First-principles data

Calculations on Cd$_{Te}^{0}$ (next to 1 Cd and 3 Zn) in Cd$_2$Zn$_2$Se$_3$Te in Pm (32-atom cell) with vdW-DF-C09 yield a calculated gap between filled and empty levels of 0.123 eV.
Calculations on Sb$_{V}$ in VMoO$_5$ (vanadyl molybdate) in P4/n (1 in 4) with HSE06 hybrid DFT yield a calculated gap between filled and empty levels of 1.112 eV, a net spin moment of the cell of 2 μB and a largest spin moment on one atom of 0.751 μB.
Calculations on In5Ga2N7 in I-4m2 with SOGGA yield a calculated gap between filled and empty levels of 0.000 eV.
With HSE06+D3(BJ), we obtain for In substituting for Se (site 2 of 3) in HfSe3 in P21/m (1 in 24) a calculated gap between filled and empty levels of 0.000 eV.
With DFT-LDA, we obtain for Ag$_{Zn}$ (site 3 of 3) in α-zinc phosphide (1 in 24) a calculated gap between filled and empty levels of 0.000 eV.
With r2SCAN meta-GGA, we obtain for As$_{Si}$ in Ge$_5$Si in P31m (16.7% As) a calculated gap between filled and empty levels of 0.000 eV.
With DFT-LDA, we obtain for In$_5$GaP$_4$Sb$_2$ in Cm a calculated gap between filled and empty levels of 0.000 eV.
Calculations on Si$_{N}$ (site 3 of 8) in InAlN$_2$ in Pm (1 in 16) with DD-PBE0 yield a calculated gap between filled and empty levels of 0.543 eV, a net spin moment of the cell of 1 μB and a largest spin moment on one atom of 0.218 μB.
With HSE06 hybrid DFT, we obtain for Si$_{P}$ (next to 2 Al and 2 B) in GaAl$_3$B$_2$P$_6$ in C2 (1 in 18) a calculated gap between filled and empty levels of 0.454 eV, a net spin moment of the cell of 1 μB and a largest spin moment on one atom of 0.165 μB.
With HSE06 hybrid DFT, we obtain for V$_{Sb}^{0}$ (site 2 of 7) in InGa$_6$Sb$_7$ in P1 (28-atom cell) a calculated gap between filled and empty levels of 0.000 eV.
With BLYP, we obtain for Pd substituting for Sn in Cu2HgSnTe4 in I-42m (1 in 4) a calculated gap between filled and empty levels of 0.000 eV.
Calculations on Bi$_{Te}$ (site 1 of 3) in monoclinic arsenic telluride (8.33% Bi) with HSE06+D3(BJ) yield a calculated gap between filled and empty levels of 0.000 eV.